{"formula": "a-InGaZnO4 (cooling rate 270 K/ps)", "case": "96 O atoms, melt-quench model no. 7, without defects", "xc": "r²SCAN", "remark": "not checked against measurements; a learned potential made the glass", "mean initial-state O 1s binding-energy shift (of the 9 bonded to 2 Ga and 1 Zn, relative to the mean of all) [eV]": 0.04, "mean initial-state O 1s binding-energy shift (of the 4 bonded to 1 Ga and 2 Zn, relative to the mean of all) [eV]": -0.31, "mean initial-state O 1s binding-energy shift (of the 13 bonded to 2 In and 1 Ga, relative to the mean of all) [eV]": -0.05, "mean initial-state O 1s binding-energy shift (of the 10 bonded to 2 In, 1 Ga and 1 Zn, relative to the mean of all) [eV]": 0.13, "mean initial-state O 1s binding-energy shift (of the 4 bonded to 2 In and 2 Zn, relative to the mean of all) [eV]": 0.00, "mean initial-state O 1s binding-energy shift (of the 5 bonded to 3 In and 1 Zn, relative to the mean of all) [eV]": 0.03}